In3SeS (P2/m, no. 10) | PET-OMAD-S (machine-learned potential) | transverse sound velocity v_t of the polycrystalline aggregate: 1.616 km s⁻¹ | Θ_D (elastic): 185.4 K
InAl5P4As2 (P3m1, no. 156) | evGW0@r2SCAN | theoretical E_g^dir: 2.284 eV
Fe3CoB2 (Fmm2, no. 42) | r²SCAN | electronic density of states near the Fermi level (within about 0.2 eV): 0.519 states/eV per atom | spin polarization ratio near the Fermi energy: -60.23 % | maximum atom-resolved spin moment: 2.613 μ_B
Ba2Mn2FeCoP4 (C222) | PBEsol | K_0: 96 GPa
ZrWO4 (Pc, no. 7) | HSE06 (remark: doubtful: it includes the strain energy of another functional's geometry) | formation energy per atom: -2.50 eV per atom
BaSr2Bi2 (P-3m1) | PBEsol+D3 (remark: doubtful: it relaxed to a cell whose proportions differ from the given one's by over 8%; without LO-TO splitting) | highest optical phonon frequency at Γ: 125 1/cm
BaCaMo2O8 (I-4, no. 82) | HSE06 (remark: doubtful: it includes the strain energy of another functional's geometry) | enthalpy of mixing ΔH_mix from the I41/a end members CaMoO4 and BaMoO4: 33.01 meV/atom
In3Al2N2P3 (R3m, no. 160) | vdW-DF-cx (remark: doubtful: it includes the strain energy of another functional's geometry) | formation energy per atom: -0.32 eV per atom
V4NiPd (Cmmm, no. 65) | SevenNet-l3i5 (machine-learned potential) | formation energy per atom: -0.11 eV per atom
rock-salt tungsten monocarbide, on the lattice of TiC | r²SCAN | electronic density of states near the Fermi level (within about 0.2 eV): 0.494 states/eV per atom
LaTaSi3 (P63/mmc) | HSE06 | theoretical band gap: 0.00 eV
Hf2ZrMoC4 (Pmmm, no. 47) | PBEsol (remark: without LO-TO splitting) | highest optical phonon frequency at Γ: 674 1/cm